DFT results

When the band of the umbrella of CH3 bonded to Si (one mode per cell) at the reacting site after the step SiH3CH3(g) → SiH2CH3* + H* (at two bonded surface atoms (bare Ge and bare Ge)) on Ge(110) surface with all other sites capped by H (cell area 1.4 nm²) is calculated with r2SCAN+rVV10 (remark: not checked against measurements; the product may have lower forms), the IIR per cell (E ⊥ surface) is 3.5 km/mol.
We ran harmonic transition-state theory on optB88-vdW//rev-vdW-DF2 on the reaction AlCpCl2* → AlCl2* + (Cp)* on Al-terminated Ni2Al3(10-11) (remark: the same calculation in rev-vdW-DF2 missed its lab check on barriers) and found that its log₁₀ of the forward rate constant kf (s⁻¹) at 200 °C is 8.5, its log₁₀ of the forward rate constant kf (s⁻¹) at 300 °C is 8.9, its log₁₀ of the forward rate constant kf (s⁻¹) at 400 °C is 9.2, its log10 of the site-normalized backward rate constant in s⁻¹ at unit coverages, 300 °C is 7.2 and its log10 of the reaction probability per gas-surface collision at 300 °C is 0.0.